Computed values

Q: What does r2SCAN with semicore states give for an O atom (bonded to 2 In, 1 Ga and 1 Zn at 1.98 to 2.26 Å) in a-InGaZnO₄ (cooling rate 3 K/ps) (defect-free, melt-quenched sample 4) (remark: such values missed their lab check; a learned potential made the glass)?
A: The ¹⁷O quadrupole coupling C_Q (eQV_zz/h) is 2.77 MHz.